polar orthorhombic (Pca21) Hf0.5Zr0.5O2 with uncompensated vacancies on 3.12% of the O sites, (111) film at -2% biaxial strain, one quasi-random Hf16Zr16O62 cell, single domain, axis 1 the long one and 3 along the polarization as counted from fluorite
functional: PBEsol
remark: not checked against measurements
piezoelectric charge constant d33,f of a clamped film, perpendicular to the film plane: -3.65 pm/V

β-silicon carbide, Br replacing C, charge +3, defect conc. 1E20 cm-3, w/o free-carrier scattering
functional: r2SCAN + T-matrix and Boltzmann transport
remark: this method missed its lab check on dopants that give free carriers; may not be converged in the phonon mesh
LTC at room temperature with the defect modelled solely by its mass difference ΔM: 229 W/(m K)

bond-breaking step that turns adsorbed Al(CH3)2ClI into adsorbed Al(CH3)2I plus chlorine adatom on Al/Sc-terminated Al3Sc(111)
functional: optB88-vdW//rev-vdW-DF2
remark: this method puts whole depositions too far uphill
ΔE_rxn (species adsorbed separately): -0.17 eV

gaseous BaBr, name: barium monobromide
functional: ωB97M-V without VV10//ωB97X-D3(BJ)
electric dipole moment: 4.65 D

a free-standing (100) film of 8 cation layers cut from tetragonal (P42/nmc) HfO2, indexed on a 3.6 × 3.6 × 5.2 Å cell, with 2 × (O replaced by 2 F) on each face per 37 Å² cell
functional: r2SCAN+rVV10
remark: not checked against measurements; it may have no barrier to the lower form; only metastable
mean bond length in cation plane 1 from each surface, averaged over both sides: 2.049 Å
mean bond length in cation plane 2 from each surface, averaged over both sides: 2.139 Å
mean bond length in cation plane 3 from each surface, averaged over both sides: 2.152 Å
mean bond length in cation plane 4 from each surface, averaged over both sides: 2.145 Å

amorphous In-Zn oxide (In:Zn = 1:3), O atom (bonded to 2 In and 2 Zn; 2.67 Å from the defect) at interstitial H (charge -1; as H on metal; nearest metals Zn at 1.6 Å, Zn at 1.9 Å, In at 2.7 Å, Zn at 2.9 Å and Zn at 2.9 Å)
functional: LAK on r2SCAN geometries
remark: such values missed their lab check; a learned potential made the glass; usually not the lowest form at this charge; includes a lasting rearrangement of the glass
¹⁷O NMR quadrupolar coupling parameter C_Q: -1.97 MHz

otherwise H-covered diamond(001)-2×1, reaction CH3* → CH2* + H* (decomposition of an adsorbed fragment; the group's H moves to a surface C atom that is bonded to its site) at the two atoms of one dimer (C-CH3 and bare C), 1.01 nm² cell
functional: transition-state theory on ωB97M-V//r2SCAN+rVV10 with a CCSD(T) cluster correction
remark: r2SCAN+rVV10 missed its lab check on barriers
log10 of k in 1/s for the activated step at a temperature of 700 °C: 4.6
log10 of k in 1/s for the activated step at a temperature of 900 °C: 6.0
log10 of k in 1/s for the activated step at a temperature of 1100 °C: 7.0

cyclo[BBB] surface species on rhodium (111)
functional: rev-vdW-DF2
remark: some starts fell apart, so it may be short-lived
net Bader charge of the adsorbate: 0.36 e
adsorption-induced work function shift Δφ for a surface area of 1.01 nm² per adsorbate: -0.04 eV
largest harmonic frequency of the adsorbed species: 693 1/cm

Mn substituting for Si at the (011) twin boundary in C54 TiSi2, 0.88 solute atoms per nm², with a the shortest axis and c the longest
functional: r2SCAN + Landauer transport
remark: this method missed its lab check on pure metals' clean boundaries; what a magnetic solute adds depends strongly on the functional; the functionals differ on the solute's moment; may not be converged
change in specific resistance relative to the clean grain boundary: 0.244 fΩ m²
AR: 1.07 fΩ m²
mean reflection coefficient for electrons: 39.6 %
Landauer–Büttiker conductance per unit area: 0.3696 ×10¹⁵ S/m²

dipolar dissociation (DD) channel e⁻ + ZrCl(NH2)3 → Cl⁻ + [Zr(NH2)3]⁺ + e⁻ (gas phase)
functional: CCSD(T)//ωB97X-D3(BJ)
remark: not checked against measurements
0 K thermochemical threshold energy: 7.51 eV

zirconium mononitride (Fm-3m), freestanding 0.46 nm thick membrane with (100) surface orientation, made, 2-atomic-layer-thick film
functional: r2SCAN
remark: not checked against measurements
per-atom excess energy E_exc vs. bulk (0 K): 0.520 eV per atom
(E − E_bulk)/A at 0 K (A the nominal surface area): 1.59 J m-2

OH-terminated amorphous SiO2 (4.1 OH nm⁻²), reaction O-H* + Hf(MeCp)2Me2 → O-Hf(MeCp)Me2* + MeCpH (Hf(MeCp)2Me2 = dimethylbis(methylcyclopentadienyl)hafnium), surface cell area 1.45 nm²
functional: optB88-vdW//r2SCAN+rVV10
remark: not checked against measurements; one patch of a glass that a learned potential made; the slab has a lower form
final-state energy with products adsorbed, relative to reactants at infinite separation: -1.47 eV
overall reaction energy, separated reactants to separated products: -0.50 eV
energy required to desorb the gaseous product: 0.97 eV

OH-terminated amorphous Al2O3 (7.2 OH nm⁻²), reaction MoCl5 → MoCl4* + Cl* at a full inhibitor layer of 1,2,4-triazole (bound by triazole + OH* → C2H2N3* + H2O; 2.7 per nm²), surface cell area 1.11 nm²
functional: rev-vdW-DF2//r2SCAN+rVV10
remark: not checked against measurements; one patch of a glass that a learned potential made; the slab has a lower form
final-state energy with products adsorbed, relative to reactants at infinite separation: -1.46 eV

electron-attachment-induced fragmentation of vapor-phase SF4Br into SF4⁻ and neutral Br
functional: PBE0-D3(BJ)//ωB97X-D3(BJ)
remark: not checked against measurements; a species has a lower, rearranged form; the neutral has a lower form
0 K thermochemical threshold energy: -2.18 eV

native oxide of molybdenum, modeled as amorphous MoO3 with 4.1 OH per nm², reaction Ru(C6H6)(chd) → C12H13Ru* + H* (by C-H scission; Ru(C6H6)(chd) = (benzene)(1,3-cyclohexadiene)ruthenium), surface cell area 1.46 nm²
functional: rev-vdW-DF2//r2SCAN+rVV10
remark: r2SCAN+rVV10 missed its lab check on barriers; a lower path may exist; its electronic state is in doubt; one patch of a glass that a learned potential made
E_a from the adsorbed state: 1.49 eV
transition-state energy referenced to the reactants at infinite separation: 0.03 eV

N2H4 on TiN(111) with surface NH groups at full coverage in the next nitrogen lattice positions, associative (non-dissociative) adsorption at 1.08 nm⁻²
functional: r2SCAN+rVV10
remark: an idealized termination
net Bader charge of the adsorbate: 0.00 e
adsorption-induced work function change: -0.28 eV

HfB12 (Fm-3m), r2SCAN structure
functional: PBEsol + Boltzmann transport with a constant mean free path
remark: the same calculation in r2SCAN missed its lab check
normal Hall coefficient at 295 K (low field, negative for n-type conduction): -2.28 ×10⁻¹⁰ m³/C

excess Mo atom in non-crystalline Ga2O3, E_F = (E_VBM + E_CBM)/2
functional: DD-PBE0 on r2SCAN geometries
remark: not checked against measurements; a learned potential made the glass; a higher charge may be more stable
minimum-energy charge state q: 4 e

wurtzite-structure GaN with 8.33% of its cation sites occupied by Y, (0001) film with ε_xx = ε_yy = +2% in the film plane, one Ga44Y4N48 SQS supercell, all dipoles reversed together via the layered hexagonal structure
functional: LDA
P_s along c (ΔP/2): 121.0 μC/cm2

surface reaction CH3C_ads → CH2C_ads + H_ads on single-crystal Ru(10-15)
functional: rev-vdW-DF2
remark: this method missed its lab check
reaction barrier measured from the adsorbed reactant: 0.46 eV

copper (Fm-3m), freestanding 0.76 nm thick membrane with (110) surface orientation, made, d = 6 ML, current parallel to [001], T = 300 K
functional: r2SCAN
remark: not checked against measurements
ballistic conductance per unit width at E − E_F = -0.2 eV: 9.73 G₀/nm
ballistic conductance per unit width at E − E_F = -0.1 eV: 9.95 G₀/nm
ballistic conductance per unit width at E − E_F = +0.1 eV: 10.4 G₀/nm
ballistic conductance per unit width at E − E_F = +0.2 eV: 10.1 G₀/nm

gaseous OsF3⁺, triplet, cation of: osmium trifluoride
functional: PBE0-D3(BJ)//ωB97X-D3(BJ)
remark: the singlet is spin-contaminated, so the true gap is probably about twice this
ΔE_elec(singlet − triplet): 0.40 eV

(110)-stacked superlattice of SrO and BaO, both in the sodium chloride structure, 2 and 2 cation planes in turn, stress-free, space group Pmmn, pseudocubic axes a ≤ b
functional: PBEsol
remark: the same calculation in PBEsol on the r2SCAN+rVV10 structure missed its lab check
electronic dielectric constant along a: 4.10
ε_∞ along b: 4.10
c-axis electronic dielectric constant: 4.15

gas-phase protolytic ligand exchange between ScCl3 and CH3CH(CH3)OH forming Sc(CH3CH(CH3)O)Cl2 and HCl
functional: ωB97M-V//ωB97X-D3(BJ)
remark: this method missed its lab check on transition metals' reaction enthalpies
enthalpy change from reactants to products at 298 K: 6.9 kJ mol⁻¹
ΔG_r at 1 bar and 100 °C: 13.3 kJ mol⁻¹
ΔG_r at 1 bar and 200 °C: 15.7 kJ mol⁻¹
ΔG_r at 1 bar and 300 °C: 18.1 kJ mol⁻¹
ΔG_r at 1 bar and 400 °C: 20.4 kJ mol⁻¹